Simulation summary

At the r2SCAN+U level, CaCoF5 (#15) shows an E_form of -3.06 eV per atom.
According to r2SCAN+rVV10, PbAl2GeO6 (R-3) has a theoretical energy band gap of 3.37 eV.
At the HSEsol level, Ba2HgWO6 (#148) shows a magnetic moment per atom of 0.00 Bohr magnetons per atom.
According to r2SCAN+U, Rb2FeO3 (#11) has an E_form of -1.53 eV per atom.